Calculations on the band of the scissor of PH2 bonded to Si (one mode per cell) at the reacting site after the step PH3(g) → PH2* + H* (at the two atoms of one dimer (bare Si and bare Ge)) on bare Si(001) slab with the (2×1) reconstruction (2.4 nm² cell) with PBEsol (remark: not checked against measurements; the product may have lower forms) yield an infrared intensity (per cell, field normal to the surface) of 1.4 km/mol. Calculations on the band of the Mo-O stretch of O bonded to C and three Mo (the higher in wavenumber of 2 such; one mode per cell) at the reacting site before the step OMe* → O* + CH3* (earlier: OMe is adsorbed alone) on clean Mo(110) surface (1.1 nm² cell) with r²SCAN+rVV10 (remark: not checked against measurements) yield an infrared intensity (per cell, field normal to the surface) of 0.0 km/mol. With rev-vdW-DF2, we obtain for the band of the symmetric C-H stretch of CH3 bonded to O (3 modes per cell) at the reacting site before the step O-H* + O-Hf(OMe)3* → (O)2Hf(OMe)2* + MeOH (earlier: Hf(OMe)4 monomer binds at O-H and loses OMe as MeOH) on OH-terminated amorphous SiO2 (4.1 OH nm⁻²) (1.5 nm² cell) (remark: not checked against measurements; one small patch, and a learned potential made the glass) an infrared intensity (per cell, field normal to the surface) of 110 km/mol. Calculations on the band of the Ge-H stretch of GeH bonded to Ge and two Si (one mode per cell) at the reacting site after the step O-H* + MoO2Cl2 → O-MoO2Cl* + HCl on Si0.5Ge0.5(100) with OH on the Si atom and H on the Ge atom of every dimer, alternating sides along the row (1.2 nm² cell) with rev-vdW-DF2 (remark: not checked against measurements; one random arrangement of the alloy; the product may have lower forms) yield an infrared intensity (per cell, field normal to the surface) of 16 km/mol. With r²SCAN+rVV10, we obtain for the band of the symmetric Si-H stretch of SiH2 bonded to Si (one mode per cell) at the reacting site after the step Si2H6(g) → Si2H5* + H* (at the two atoms of one dimer (bare Si and bare Si)) on clean Si0.75Ge0.25(001) (2 × 1) (2.4 nm² cell) (remark: not checked against measurements; the product may have lower forms) an infrared intensity (per cell, field normal to the surface) of 4.4 km/mol. Calculations on the band of the symmetric N-C stretch of CH3 bonded to N (one mode per cell) at the reacting site after the step SiMe3* → SiMe2* + Me* (earlier: SiMe3(NMe2) dissociates at its bond to NMe2) on clean Ru(0001) surface (1.0 nm² cell) with r²SCAN+rVV10 (remark: not checked against measurements; the product may have lower forms) yield an infrared intensity (per cell, field normal to the surface) of 5.3 km/mol. Calculations on the band of the C-C stretch of CH3 bonded to C (mixed with the skeletal bend at SiH2 bonded to N and O; bend of OH bonded to Ga and In; the 4th highest in wavenumber of 4 such; one mode per cell) at the reacting site before the step O-SiH2(NHtBu)* + H2O → O-SiH2(OH)* + tBuNH2 (earlier: SiH2(NHtBu)2 binds at O-H and loses NHtBu as tBuNH2) on amorphous InGaZnO4 with 6.9 OH per nm² (1.2 nm² cell) with PBEsol (remark: not checked against measurements; one small patch, and a learned potential made the glass; rough, from few k-points) yield an infrared intensity (per cell, summed over both in-plane directions) of 9.0 km/mol. With PBEsol, we obtain for the band of the rock of NH2 bonded to Si (mixed with the motion of the slab's own bonds; 7 modes per cell) at the reacting site before the step N-H* + MoF6 → N-MoF5* + HF on (0001) face of beta-Si3N4 carrying 6.0 NH2 sites and 6.0 NH sites per nm² (1.5 nm² cell) (remark: not checked against measurements; other bonds also changed, which the equation doesn't show) an infrared intensity (per cell, field normal to the surface) of 6.4 km/mol. With r²SCAN+rVV10, we obtain for the band of the symmetric C-H stretch of CH3 bonded to N (2 modes per cell) at the reacting site after the step SiMe3(NMe2) → SiMe3* + NMe2* on clean Au(111) surface (1.2 nm² cell) (remark: not checked against measurements; the real surface's full reconstruction is left out; the product may have lower forms) an infrared intensity (per cell, field normal to the surface) of 24 km/mol. Calculations on the band of the umbrella of CH3 bonded to Si (3 modes per cell) at the reacting site after the step SiMe3(NMe2) → SiMe3* + NMe2* on bare (0001) surface of hexagonal La2O3 (1.2 nm² cell) with PBEsol (remark: not checked against measurements; the product may have lower forms; rough, from few k-points) yield an infrared intensity (per cell, summed over both in-plane directions) of 74 km/mol. With r²SCAN+rVV10, we obtain for the band of the Hf-O stretch of OH bonded to Hf and Ru (one mode per cell) at the reacting site after the step O-H* + Ru(EtCp)(dmpd) → O-Ru(EtCp)* + Hdmpd (dmpd = 2,4-dimethylpentadienyl) on (-111) facet of monoclinic HfO2 hydroxylated to 2.3 terminal and 2.3 bridging OH sites per nm² (1.3 nm² cell) (remark: not checked against measurements; the product may have lower forms) an infrared intensity (per cell, field normal to the surface) of 0.5 km/mol. With rev-vdW-DF2, we obtain for the band of the C-C stretch of CH3 bonded to C (mixed with the bend of OH bonded to two Al; twist of CH2 bonded to C and Ru; the higher in wavenumber of 2 such; one mode per cell) at the reacting site after the step Ru(dmbd)(CO)3 → Ru(dmbd)(CO)2* + CO (dmbd = 2,3-dimethylbutadiene) on hydroxylated alpha-Al2O3 (0001) carrying 15.3 × 10¹⁴ bridging OH/cm² (1.4 nm² cell) (remark: not checked against measurements; the product may have lower forms) an infrared intensity (per cell, field normal to the surface) of 7.9 km/mol.